Hf at an Ta site in a-Ta75Si25 (mean over sites) was studied in RPBE on r²SCAN geometries (remark: not checked against measurements; a learned potential made the glass; only 2 sites gave a value; sites were chosen for an easy hop of the host's atom), where its impurity–vacancy binding energy with a neighboring V_Ta (positive values mean attraction) equals 0.26 eV, its Em (hop into adjacent Ta vacancy) equals 0.36 eV and its vacancy-hop activation energy relative to Ta self-diffusion (migration barrier difference minus binding energy) equals -0.56 eV.